At the DFT-PBEsol level, orthorhombic Y₂Ag₂Ga in Cmmm shows an elastic Debye temperature of 230.7 K.

At the rVV10 level, CdO in P3221 (on the lattice of HgO) shows a density of states within about 0.4 eV of the Fermi level of 0.273 states/eV per atom and a highest zone-centre vibration of the computed cell of 378.4 cm⁻¹.